Compound	Space group	System	Theory	Remark	Result
Hf<sub>4</sub>AuSnN<sub>2</sub>	P-6m2, No. 187	-	SevenNet-l3i5 (machine-learned potential)	-	minimum optical phonon frequency ω<sub>min</sub> at the Γ point (imaginary modes negative) 40.68 cm^-1
YPtPdIn	P-3m1, No. 164	neutral antisite Y on the In sublattice (next to 6 Pd), supercell size: 32 atoms, reference: pure elements	hybrid DFT (HSE06)	doubtful: it includes the strain energy of another functional's geometry	defect formation enthalpy ΔH<sub>f</sub> -0.06 eV